First-principles data

[r2SCAN meta-GGA] NiCuAl [P-3m1, trigonal]: energy of formation = -0.38 eV/atom
[r2SCAN meta-GGA] YMnFeO4 [Imma]: energy of formation = -2.44 eV/atom
[r2SCAN meta-GGA] Bi2InO4Cl [P4/mmm, tetragonal]: energy of formation = -1.52 eV/atom
[r2SCAN meta-GGA] Ba3InSe4Cl [I4/mcm]: energy of formation = -2.04 eV/atom
[r2SCAN meta-GGA] Mo3Zn5Al4 [I4/mmm, tetragonal]: energy of formation = -0.18 eV/atom
[r2SCAN meta-GGA] BiIrF6 [R-3]: energy of formation = -2.02 eV/atom
[DFT (PBE)] BaBi2F8 [Imm2, orthorhombic]: energy of formation = -2.77 eV/atom
[DFT (PBE)] sodium sulfhydrate [P21/m, monoclinic]: energy of formation = -0.69 eV/atom; vs experimental value: NaHS (R-3m): formation enthalpy = -56.5 kcal/mol (298 K)
[HSE06+D3] Ba3Hf2O7 [I4/mmm, tetragonal]: energy of formation = -2.97 eV/atom
[r2SCAN meta-GGA] EuBPO5 [P3121, trigonal]: energy of formation = -2.85 eV/atom
[r2SCAN+rVV10] K2CuNbS4 [Fddd, orthorhombic]: energy of formation = -1.22 eV/atom
[r2SCAN meta-GGA] KCaBO3 [C2/c, monoclinic]: energy of formation = -2.77 eV/atom
[r2SCAN meta-GGA] Ta5Ni2Ge3 [P21/m, monoclinic]: energy of formation = -0.34 eV/atom
[r2SCAN+U] MnSnO4 [I41md, tetragonal]: energy of formation = -1.84 eV/atom
[r2SCAN+rVV10] Cs2BaI4 [Cc, monoclinic]: energy of formation = -1.92 eV/atom
[r2SCAN meta-GGA] BaSr2Zn3Si3 [P-6m2, hexagonal]: energy of formation = -0.48 eV/atom
[r2SCAN meta-GGA] K3As5O9 [P31m, trigonal]: energy of formation = -1.52 eV/atom
[r2SCAN meta-GGA] YNi3ZnAl [P2/m, monoclinic]: energy of formation = -0.49 eV/atom
[HSE06 hybrid DFT] Ba2LuAlO5 [P63/mmc, hexagonal]: energy of formation = -3.15 eV/atom
[r2SCAN+rVV10] Cs2RhCl4F2 [I4/mmm]: energy of formation = -1.85 eV/atom
[r2SCAN+rVV10] VHTe2 [P63/mmc, hexagonal]: energy of formation = -0.30 eV/atom
[HSE06 hybrid DFT] LaLuO3 [R3c]: energy of formation = -3.58 eV/atom
[r2SCAN+rVV10] ordered WSe1.5S0.5 [R3m, rhombohedral]: energy of formation = -0.69 eV/atom
[r2SCAN meta-GGA] TcSi2 [I4/mmm, tetragonal]: energy of formation = -0.35 eV/atom